Calculated properties

With r2SCAN on HSE06 geometries, we obtain for a pair made of zinc at a substitutional site and carbon at a substitutional site in diamond cubic silicon (charge 0, spin 1, about C3v symmetry, nucleus: Si with 3 Si at 2.35 Å and 1 Zn at 2.55 Å, with the most spin, mean of 3 alike) (remark: the isotropic part lacks core polarization) an isotropic ²⁹Si hyperfine coupling a of -58.8 MHz and an axial ²⁹Si hyperfine coupling b (A∥ = a + 2b) of -14.1 MHz.